Crystal & Case & Method & TS bond length of the new H-O bond [Å] & TS bond length of the new B-O bond [Å] & TS bond length of the scissile O-H bond [Å] & TS bond length of the scissile B-O bond [Å] & Lower bound on the imaginary frequency of the transition state [1/cm] \\
\hline
hydroxylated α-Al₂O₃(0001) (15.3 bridging OH nm⁻²) & reaction O-H* + O-B(OH)2* → (O)2B(OH)* + H2O (condensation; following O-H* + BCl3 → O-BCl2* + HCl and then O-BCl2* + H2O → O-BCl(OH)* + HCl and then O-BCl(OH)* + H2O → O-B(OH)2* + HCl; the grafted B is bonded to one O of the surface), computational cell spanning 1.37 nm^2 & r²SCAN+rVV10 & 1.47 & 1.85 & 1.02 & 1.45 & 229 \\